Calculated properties

AM05 predicts that Na3VO4 (I-42m, tetragonal) (4 GPa) has a computed minimum direct band gap of 4.164 eV.
GW (G0W0@PBE) predicts that tetragonal WO3 (P4/nmm, tetragonal) (+3% uniaxial deformation along [110]) has a computed minimum direct band gap of 0.833 eV. As measured, unstrained WO3 (P21/c) has a smallest direct gap of 3.5 eV (direct optical gap, photoelectrochemical).
GW (G0W0@PBE) predicts that GaAlAs2 (P3m1, trigonal) has a computed minimum direct band gap of 1.708 eV.
GLLB-SC gives zinc-blende GaN (F-43m, cubic) a computed minimum direct band gap of 2.678 eV. Measurements on it find a band gap of 3.23 eV (zincblende, direct, modulated photoreflectance).